Calculated properties

Within r2SCAN, Rh8Sn (I4/mmm) is found to have a mean Bader charge (Rh) of -0.11 e and a mean Bader charge (Sn) of 0.86 e. Within r2SCAN, ScZr5Al3 (P63/mcm, No. 193) is found to have a mean Bader charge (Sc) of 1.16 e, a mean Bader charge (Zr) of 0.62 e and a mean Bader charge (Al) of -1.43 e.